First-principles data

Q: What does r²SCAN give for a platinum-on-germanium substitution (PtGe) in α-quartz GeO2 (remark: the spin is unsure)?
A: The on-site magnetic moment of Pt in the 0 charge state, integrated over the PAW sphere is 0.96 μB, the on-site magnetic moment of Pt in the -1 charge state, integrated over the PAW sphere is 0.56 μB and the on-site magnetic moment of Pt in the -3 charge state, integrated over the PAW sphere is 0.60 μB.

Task: estimate the r2SCAN+rVV10 result for a platinum-on-aluminum substitution (PtAl) in ordered Ga0.5Al0.5Sb [P-4m2, No. 115] (alloy with ordered site occupancies) (remark: the spin is unsure; this charge state isn't settled).
Answer: on-site magnetic moment of Pt in the 0 charge state, integrated over the PAW sphere 0.24 μB